Simulation summary

Crystal & System & Functional & Remark & Spin density integrated over the atom's Voronoi cell [electrons] \\
\hline
baddeleyite-type HfO$_{2}$ & tungsten–vacancy complex (W$_{Hf}$–V$_{O}$), charge +2, spin 1, on the O site with 3 Hf at a mean 2.08 Å, about C1 symmetry, nucleus: O with 1 W at 2.00 Å and 2 Hf at 2.12 to 2.14 Å, 2.0 Å from the atom with the most spin & r²SCAN on HSE06 geometries & - & 0.104 \\
4H-SiC & silicon–oxygen complex (Si$_{C}$–O$_{i}$), 4H polytype, charge -1, spin 1/2, on the hexagonal site of C, about Cs symmetry, nucleus: Si with 4 C at 1.88 to 1.89 Å, 4.89 Å from the atom with the most spin & DD-PBE0 on HSE06 geometries & this charge is never the stable one & 0.018 \\